First-principles data

| Crystal | Case | Theory | Remark | Result |
|---|---|---|---|---|
| rutile tin(IV) oxide | Ag_i center | DD-RSH-CAM | a lower state may be missing; a further charge may be stable; this method missed its lab check | most positive stable charge 3 e; lowest stable charge state 0.00 e |
| gas-phase reaction SiMe2(NMe2)2 → SiMe(NMe2)2 + Me | - | ωB97M-V//PBE0-D3(BJ) | - | bond dissociation enthalpy at 298 K 394.1 kJ/mol; Gibbs energy change on reaction at 298 K and 1 bar 343 kJ/mol; Gibbs energy change on reaction at 500 K and 1 bar 307 kJ/mol; Gibbs energy change on reaction at 700 K and 1 bar 272 kJ/mol |
| CH3F adsorbed on Si-terminated CoSi2(111) | - | r2SCAN+rVV10//rev-vdW-DF2 | the same calculation in rev-vdW-DF2 missed its lab check | adsorbate binding energy (negative = attractive) -0.20 eV; E_form (ref. CH4(g), HF(g), H2(g)) 1.00 eV |
| otherwise hydrogen-covered silicon (001)-(2×1) surface | reaction B2H6(g) → BH3* + BH3(g) (dissociative adsorption; one BH3 stays on the C atom) at the two atoms of one dimer (bare Si and bare C), 2.36 nm² surface cell | r2SCAN+rVV10 | the saddle covers only part of the step | ZPE(TS) − ZPE(adsorbed state) -0.02 eV; ZPE correction to the apparent activation barrier, measured from the separated reactants 0.00 eV |